Calculated properties

[DD-RSH-CAM] ordered Hg₀.₅Zn₀.₅C₂N₂Se₂ [P1], neutral N self-interstitial, 28-atom cell: calculated largest energy gap near the Fermi level = 3.428 eV, calculated E_gap (HOMO-LUMO) = 3.428 eV, M_tot per cell = 1 μB, maximum local spin moment = 0.301 μB